AbBcA BaCcB-stacked bilayer In2S3 (α-In2Se3 structure) with the tetrahedral sides facing outward, stacking order: bottom → top, anions: uppercase, doping: symmetric dual gate, carrier temperature: 300 K, geometry: fixed, step: top vacuum − bottom vacuum, each extrapolated to midway between the outermost atoms by DFT (LDA) (remark: the same calculation in r2SCAN+rVV10 missed its lab check) → Δφ (3×10¹³ holes/cm²) 15.0 mV, Δφ (1×10¹³ holes/cm²) 16.8 mV, Δφ (0.3×10¹³ holes/cm²) 17.5 mV, electrostatic potential difference across the undoped stack 17.8 mV, electrostatic potential step at n_e = 0.3×10¹³ cm⁻² 16.7 mV, electrostatic potential step at n_e = 1×10¹³ cm⁻² 14.6 mV
a bilayer of MoSSe (S-Mo-Se from the bottom) on MoSSe (Se-Mo-S from the bottom) in AbA BcB stacking, sites lettered from the bottom, anions in capitals, doped by two symmetric gates, carriers at 300 K, atoms held fixed, steps are vacuum above minus below, each extrapolated to the plane midway between the outermost atoms by DFT (LDA) (remark: the same calculation in r2SCAN+rVV10 missed its lab check) → Δφ (3×10¹³ holes/cm²) -90.7 mV, Δφ (1×10¹³ holes/cm²) -97.6 mV, Δφ (0.3×10¹³ holes/cm²) -100.1 mV, electrostatic potential difference across the undoped stack -101.2 mV, electrostatic potential step at n_e = 0.3×10¹³ cm⁻² -93.9 mV, electrostatic potential step at n_e = 1×10¹³ cm⁻² -79.2 mV